First-principles data

the CH₃C(O)OOH + SiF₂(OH)(GeH₃) reaction yielding CH₃COOH + SiF₂(OH)(OGeH₃) in water (undissociated species, c = 1 mol/L, pure H2O as implicit solvent only) was studied in PBE0-D3(BJ)/SMD//B3LYP-D4 (remark: checked against only a few measurements), where its reaction free energy at 25 °C equals -453.7 kJ mol⁻¹.

An O atom (in CO; bonded to C) of reacted CO (inserted into a surface Si-N bond) on amorphous Si₃N₄ terminated with 4.3 F and 4.3 NH per nm² (adsorption density 0.86 nm⁻²) was studied in r²SCAN+rVV10 (remark: one small patch, and a learned potential made the glass; the surface is metastable, as it has a lower form; other products may be lower), where its O–C bond length equals 1.22 angstrom and its vertical position with respect to the top non-H surface atom prior to adsorption equals 0.6 angstrom.

Within r²SCAN on r²SCAN+rVV10 geometries, 2H-MoS2 (P63/mmc) with Ti on 2% of the Mo sites (3.7×10²⁰ cm⁻³) (bulk layered crystal, periodic array of neutral dopants, at the undoped r2SCAN+rVV10 lattice, no spin-orbit coupling) (remark: not checked against measurements; its carriers just fill a band of the ordered array, and might be free in a random alloy) is found to have a doping-induced shift of the lowest level of the split conduction band edge of 0.023 eV, an unfolding weight of the lowest-energy CBM sublevel of 89 %, a dopant-induced shift of the second-lowest CBM sublevel of 0.069 eV and a spectral weight of the second-lowest level formed by splitting of the conduction band edge E_c of 8 %.

Within r²SCAN+rVV10, Zn-doped tetragonal (P42/nmc) Hf₀.₅Zr₀.₅O₂ with Zn on 3.12% of cation sites and compensating vacancies on 1.56% of O sites (epitaxially strained to the (111) plane of the polar phase at +2% biaxial strain, in its own lowest-energy orientation, single Zr₁₆Hf₁₅ZnO₆₃ SQS) (remark: not checked against measurements; the tetragonal cell is distorted, and is tetragonal only on average) is found to have a shortest cell edge in the pseudocubic setting of 5.087 angstrom, a middle pseudocubic lattice parameter of 5.099 angstrom and a largest of the three pseudocubic cell lengths of 5.221 angstrom.

Li on Al's site in wurtzite AlN [P63mc] (charge -1, spin 1/2, about C3v symmetry, nucleus: Al with 4 N at 1.85 to 1.91 Å, 4.92 Å from the atom with the most spin, mean of 3 alike) was studied in HSE06 (remark: the isotropic part lacks core polarization), where its smallest-magnitude principal component of A(²⁷Al) equals 0.47 MHz, its principal ²⁷Al hyperfine coupling of second-largest magnitude equals 0.59 MHz and its largest-magnitude principal value of the ²⁷Al hyperfine tensor equals 2.36 MHz.

Within harmonic transition-state theory on r²SCAN+rVV10//rev-vdW-DF2, the dissociation step Ta(CH₃)₃Cl₂(a) → Ta(CH₃)₂Cl₂(a) + CH₃(a) on the Al-terminated Al₃Ta(110) slab with extra Al preadsorbed at an areal density of 17.2 nm⁻² (periodic surface cell of 1.4 square nanometres) (remark: the same calculation in rev-vdW-DF2 missed its lab check on clean surfaces' barriers; may be too fast, as any rise to the separated fragments isn't counted; DFT didn't follow the whole path) is found to have a decadic logarithm of the forward rate coefficient in s⁻¹ at 200 °C of 4.2, a decadic logarithm of the forward rate coefficient in s⁻¹ at 300 °C of 5.6, a decadic logarithm of the forward rate coefficient in s⁻¹ at 400 °C of 6.5 and a log10 of the reaction probability per gas-surface collision at 300 °C of -7.8.

The etch step (*Si)(*SiH)2SiF + HF(g) + H2O(g) → (*Si)(*SiH)SiF2 + *SiH2 + H2O(g) (HF breaking the Si-Si chain bond, with H2O as the proton's relay) on H/Si(110) at a coverage of one H on every top-layer Si atom (lateral cell size: 1.25 nm²) was studied in transition-state theory on rev-vdW-DF2//r²SCAN+rVV10 (remark: r2SCAN+rVV10 missed its lab check on barriers; a lower path may exist), where its log10 of the forward rate constant (s⁻¹) at 25 °C, starting from the adsorbed reactant equals -16.2, its log10 of the forward rate constant (s⁻¹) at 250 °C, starting from the adsorbed reactant equals -4.5 and its log10 of the forward rate constant (s⁻¹) at 600 °C, starting from the adsorbed reactant equals 1.7.

Within r²SCAN on r²SCAN+rVV10 geometries, intact adsorbed SiBr4 on bare TiN(100) (coverage 0.86 per nm²) (remark: partly dissociated, with a bond stretched by over 18%; at best metastable, as a reacted form is lower) is found to have a Φ (with adsorbate) of 4.62 eV.

Within r²SCAN+rVV10//rev-vdW-DF2, bond cleavage in WOF* forming WF* + O* on Si-terminated tetragonal WSi₂(112) after preadsorption of 9.6 O atoms nm⁻² (periodic surface cell of 1.24 square nanometres) (remark: this method puts whole depositions too far uphill; the surface itself rearranges; the layer rearranges into a higher form than its reference, and a lower one may exist; the layer rearranges into a lower form than its reference; an adsorbed state may be short-lived; the layer has a lower arrangement that the search missed; the search may have missed a lower arrangement of the layer; may include a further rebuilding of the surface) is found to have an energy of reaction with all species adsorbed separately of -0.24 eV.

Within r²SCAN ΔSCF on r²SCAN+rVV10 geometries, a surface Ti atom (bonded to 7 Si, and to S of the adsorbate; 0.1 Å below the adsorbate-free surface's top heavy atom) beside adsorbed atomic S on clean (001) face of TiSi₂ in the C54 structure (adsorption density 0.64 nm⁻²) (remark: its lab check passed, but had no case like this; the thin slab distorts; the surface is metastable, as it has a lower form; its calibration, in a metal, may not carry over) is found to have a Ti 2p3/2 binding energy (referenced to the Fermi level, calibrated to one measured line) of 453.85 eV.

Within LAK on r²SCAN geometries, an In atom (bonded to 7 O; 3.97 Å from the defect) at an O vacancy holding one H (charge +1; as H on metal; the missing O was bonded to 2 In and 2 Zn; nearest metals Zn at 1.9 Å, In at 2.0 Å, Zn at 2.3 Å, In at 2.4 Å and Ga at 3.4 Å) in a-InGaZnO₄ obtained at a quenching rate of 3 K ps⁻¹ (remark: such values missed their lab check, which had only other elements; a learned potential made the glass) is found to have a ¹¹⁵In quadrupolar coupling constant C_Q of -190 MHz.

an O vacancy with added N near the interface of amorphous ZrO2 on amorphous Al2O3 (0.1 Å into the amorphous Al2O3 from interface 1) was studied in HSE06 (remark: one site in one model; this method missed its lab check), where its isotropic hyperfine coupling constant A_iso of the 14N nucleus with the most spin density, charge state +3 equals 25.0 MHz.